Calculations on Ag2HgSiOTeSe2 (Cm) with BEEF-vdW (remark: doubtful: it includes the strain energy of another functional's geometry) yield a ΔH_mix relative to Ag2HgSiOTe3 (Cm) and Ag2HgSiOSe3 (Cm) of 7.005 meV/atom.